compound & system & functional & remark & result \\
\hline
amorphous SiO2 with one OH group to six Si (modelled as Si36O75H6) & reaction Si-OH + HCl → Si-Cl + H2O of one molecule with one Si-OH bond, at one 1.62 Å bond picked as typical, with the attacked Si bonded to 4 O, and the leaving O to 1 H and 1 Si at an angle of 115° to the bond, with the molecule beside it, before it reacts & r2SCAN+rVV10 & the glass is a bond-switching model & distance between the attacked Si and the leaving O 1.62 angstrom; distance between the attacked Si and the Cl of the molecule 4.21 angstrom; distance between the attacking molecule's chlorine and the transferring hydrogen 1.31 angstrom; O(leaving)–H(transferred) distance 1.66 angstrom \\
amorphous In-Ga-Zn oxide (In:Ga:Zn = 3:1:1) & O atom (bonded to 2 In and 1 Ga; 2.56 Å from the defect) at an O vacancy holding one H (charge -1; as H on metal; the missing O was bonded to 3 In; nearest metals In at 1.8 Å, In at 1.9 Å, In at 2.1 Å, Ga at 3.5 Å and In at 3.7 Å) & r²SCAN & such values missed their lab check; a learned potential made the glass; it may ionize in a larger cell; metals trap two of the electrons, and in HSE06 such forms are almost never as stable as charge +1 & oxygen-17 quadrupolar coupling C_Q 5.31 MHz; η (EFG) 0.64 \\
amorphous InGaZnO4 (cooled at 270 K/ps) & In atom (bonded to 5 O and 1 H; to 6 O without the defect; 2.35 Å from the defect) at an O vacancy holding two H (charge +2; as one H on metal and a hydroxyl; the missing O was bonded to 2 In and 1 Ga; nearest metals Ga at 1.8 Å, In at 2.4 Å, Zn at 2.9 Å, In at 3.0 Å and In at 3.7 Å) & r²SCAN & not checked against measurements; a learned potential made the glass; without the cell's charged background, about 0.2 eV higher per unit of positive charge; with the core hole its sign may differ & In 1s binding energy shift in the initial-state approximation, relative to the In mean in the pristine film 0.61 eV; ΔE$_{B}$(In 1s, initial state) with respect to the same site in the defect-free cell 0.47 eV \\
bare TaC(100) with adsorbed AlMe2Cl & coverage 0.78 per nm², intact & r2SCAN+rVV10 & this method missed its lab check; counts from the monomer, though the vapour can be largely dimers & adsorbate binding energy E$_{b}$ (more negative = stronger binding) -2.43 eV \\
Zr + Os system (two neutral atoms in free space) & lowest electronic state found, relative to the separate atoms & scalar-relativistic LDA & not checked against measurements; lacks spin-orbit coupling, which matters here & interatomic potential energy U(r) at r = 1.1 Å 128.3 eV; interatomic potential energy U(r) at r = 1.2 Å 74.32 eV; interatomic potential energy U(r) at r = 1.3 Å 40.95 eV; interatomic potential energy U(r) at r = 1.4 Å 20.24 eV; interatomic potential energy U(r) at r = 1.5 Å 7.483 eV; interatomic potential energy U(r) at r = 1.6 Å -0.202 eV \\
gas-phase ion-pair formation e⁻ + GaMeF2 → GaF2⁻ + CH3⁺ + e⁻ & - & CCSD(T)//ωB97X-D3(BJ) & not checked against measurements & 0 K thermochemical threshold energy 10.28 eV \\
bare (0001) face of ruthenium & reaction Mo(NMe2)4 → C8H23MoN4* + H* (by C-H scission; Mo(NMe2)4 = tetrakis(dimethylamido)molybdenum), 1.01 nm² cell & r2SCAN+rVV10 & this method missed its lab check on barriers; crowded by its periodic images & activation barrier from the adsorbed state 0.33 eV; apparent barrier (transition state vs. separated reactants) -4.08 eV \\
a parallel bilayer of SnS2 in AbC BcA stacking & sites lettered from the bottom, anions in capitals & optB86b-vdW & not checked against measurements; sensitive to the choice of valence shells & E$_{rel}$ (reference: AbC AbC stacking) 15.01 meV per unit cell; vertical separation between the closest atomic planes of neighboring layers 3.045 angstrom \\
silicon dangling bond back-bonded to three carbon atoms near the interface of Al$_{2}$O$_{3}$ with the (0001) face of 4H-SiC & 0.9 Å into the 4H-SiC from interface 1, the Si face, (0001), of 4H-SiC against Al2O3, total charge 0, reaction: Si• + H2 → Si-H + H & HSE06 & one path at one site in one model; the end was held apart, and is no minimum; this method missed its lab check & reaction energy 0.26 eV \\
clean P-terminated Ge(001)-(2×1) & reaction 2 P (top layer) → P2(g) + a dimer vacancy (desorption of a group V dimer) at the two atoms of one dimer (bare P and bare P), 2.56 nm² cell & RPBE//r2SCAN+rVV10 & not checked against measurements; for the first to leave a perfect terrace & energy of reaction to the separated products 3.78 eV \\
H–Si(110) (every top-layer Si singly H-terminated) & reaction Si-H* + MoO2Cl2 → Si-MoO2Cl* + HCl, 1.25 nm² cell, gas at 10 Pa & transition-state theory on optB88-vdW//r2SCAN+rVV10 & r2SCAN+rVV10 missed its lab check on sticking probabilities; a higher saddle may lie on the way; a spin crossing wasn't calculated; from a constrained structure, not a true saddle; the product isn't quite the equation's; with estimated vibrations & log10(net TOF / s⁻¹) at 150 °C, without competing reactions -7.8; log10(net TOF / s⁻¹) at 250 °C, without competing reactions -6.4; log10(net TOF / s⁻¹) at 350 °C, without competing reactions -5.4; log10(net TOF / s⁻¹) at 450 °C, without competing reactions -4.7 \\
H interstitial near the SiO$_{2}$/Si(001) interface (model 2) & 0.1 Å into the Si from interface 2, bonded to 2 Si at charge +1, bonded to 1 Si at charge -1 & HSE06 & one site in one model; includes a wider rearrangement of the stack; its depth differs with its charge; this method missed its lab check & effective correlation energy U (negative for negative-U behavior), charge state 0 0.10 eV \\
polar o-phase of Hf$_{0.5}$Zr$_{0.5}$O$_{2}$ (Pca2_1) with Si substituting 3.12% of the cations and 1.56% of the O sites left vacant without charge compensation & stress-free, one quasi-random Zr16Hf15SiO63 cell, single domain, axis 1 the long one and 3 along the polarization as counted from fluorite & PBEsol & not checked against measurements & piezoelectric strain constant d$_{33}$ -1.6 pm/V; piezoelectric strain constant d$_{31}$ -2.6 pm/V; piezoelectric strain constant d$_{32}$ -2.8 pm/V; piezoelectric strain constant d$_{15}$ -2.4 pm/V; piezoelectric strain constant d$_{24}$ 9.1 pm/V; d$_{33,f}$ with in-plane substrate clamping, along c -3.26 pm/V \\
Ge & substitutional In atom neighboring interstitial H, at the measured lattice, charge 0, Cs symmetry & r²SCAN & the cell may be too small & length of the H–Ge bond at the defect center in a supercell of 64 lattice sites with single-k-point sampling 1.567 angstrom; net integrated spin magnetization 0 μB \\
low quartz (SiO$_{2}$) & interstitial Au, in its lowest form at each charge & DD-r2SCAN & not checked against measurements & P$_{min}$ (q = +1, E$_{F}$ at VBM), lowest principal value of the elastic dipole tensor P$_{ij}$ (P > 0 for expansion) 3.4 eV; elastic dipole tensor, middle principal component, q = +1, E$_{F}$ at VBM, positive if the defect expands the lattice 4.0 eV; largest principal value of the elastic dipole tensor in charge state +1 with the Fermi level at the VBM (positive for lattice expansion) 7.9 eV \\
adsorbate-free W (110) facet & C atom (bonded to O and Mo, and to 3 W of the surface; one of 3 alike) of intact adsorbed Mo(CO)6, coverage 0.88 per nm² & PBEsol ΔSCF on r2SCAN+rVV10 geometries & not checked against measurements; at best metastable, as a reacted form is lower & C 1s core-level shift (work function of the adsorbate-free surface added) with respect to C bound to O and Mo in gaseous molybdenum hexacarbonyl -3.69 eV \\
gas-phase dissociative ionization e⁻ + Ti(OEt)2 → Ti(OEt)⁺ + OEt + 2 e⁻ & - & B2GP-PLYP-D3(BJ)//ωB97X-D3(BJ) & not checked against measurements; a structure keeps a stray imaginary mode & 0 K thermochemical threshold energy 11.00 eV \\
gas-phase reaction BCl2(NHEt) → BCl2(NH2) + C2H4 & - & PBE0-D3(BJ) & not checked against measurements & reaction enthalpy change, ΔH$_{rxn}$ (298 K) 89.3 kJ/mol; reaction entropy at 298 K and 1 bar 147 J/(mol K) \\
gas-phase dissociative electron attachment e⁻ + InH3(OMe2) → InH2(OMe2)⁻ (as loosely held pieces) + H & - & r2SCAN-D4//ωB97X-D3(BJ) & not checked against measurements & 0 K thermochemical threshold energy 1.98 eV \\
AlH(CH$_{3}$)I(ads) → AlH(CH$_{3}$)(ads) + I(ads) on Al-terminated Al$_{3}$Ti(110) & - & harmonic transition-state theory on RPBE//rev-vdW-DF2 & - & log10 of the forward rate coefficient in s⁻¹ at 200 °C 11.3; log10 of the forward rate coefficient in s⁻¹ at 300 °C 11.4; log10 of the forward rate coefficient in s⁻¹ at 400 °C 11.5; log₁₀(k_−1/s⁻¹), reverse step, per site with θ = 1 for each reacting adsorbate, T = 300 °C 11.2; common logarithm of the reaction probability per molecule striking the surface from the gas at 300 °C 0.0 \\
(010) surface of fluorinated β-Ga$_{2}$O$_{3}$, 11.6 F atoms/nm² & ligand transfer F* + SiBr4 → Br* + SiFBr3, which hands Br to a top Ga atom (originally bonded to 3 F and 2 O), 1.37 nm² cell & RPBE//r2SCAN+rVV10 & r2SCAN+rVV10 missed its lab check on barriers; the saddle covers only part of the step; the surface is metastable, as it has a lower form & activation energy from the adsorbed state 0.65 eV; energy of the transition state relative to the isolated reactants 1.29 eV; E$_{TS}$ − E$_{products}$(ads) 1.50 eV; effective barrier including desorption, defined as the largest rise from any state to a later state 1.32 eV \\
amorphous In-Zn oxide (In:Zn = 1:5) & In atom (bonded to 5 O at 2.09 to 2.26 Å), defect-free, quenched sample 2 & r²SCAN & such values missed their lab check, which had only other elements; a learned potential made the glass; the sign means little, as η is near 1 & ¹¹⁵In nuclear quadrupole coupling constant (C_Q) 174 MHz; η (EFG) 0.90 \\
SiH$_{2}$F(ads) → SiH$_{2}$(ads) + F(ads) on Si-terminated TaSi$_{2}$(10$\bar{1}$2) & - & harmonic transition-state theory on r2SCAN+rVV10//rev-vdW-DF2 & the same calculation in rev-vdW-DF2 missed its lab check on barriers; the surface itself rearranges & log10 of the forward rate coefficient in s⁻¹ at 200 °C 8.8; log10 of the forward rate coefficient in s⁻¹ at 300 °C 9.4; log10 of the forward rate coefficient in s⁻¹ at 400 °C 9.9; log₁₀(k_−1/s⁻¹), reverse step, per site with θ = 1 for each reacting adsorbate, T = 300 °C 8.8 \\
ion-pair dissociation of gaseous CaI into Ca⁺ and I⁻ by electron impact & - & r2SCAN-D4//ωB97X-D3(BJ) & not checked against measurements & 0 K thermochemical threshold energy 6.01 eV \\